DFT results

Q: What does PET-OMat-S (machine-learned potential) give for Y2Sc2InN5 (Cm)?
A: The formation enthalpy is -1.40 eV/atom.